Calculated properties

Calculations on ordered Cs0.5Rb0.5CuS2 (C2/m, No. 12) (2/2 superlattice) with PET-OMAD-S (machine-learned potential) yield a ΔHf of -0.57 eV per atom.

Calculations on MgZnCd2O4 (P4/mmm) (1 + 1 superlattice) with SevenNet-0 (machine-learned potential) yield a V/N of 12.1 Å3/atom.

Calculations on anatase HfO2 (I41/amd, No. 141) with DFT (PBE) yield a computed band-gap energy of 4.51 eV. As measured, HfO2 (phase not stated) has a band gap of 5.5 eV (bulk).

With DFT (PBEsol), we obtain for InSn (P4/mmm, No. 123) (3/3 superlattice) a D(E) averaged from about 0.4 eV below to about 0.4 eV above EF of 0.557 states/eV per atom.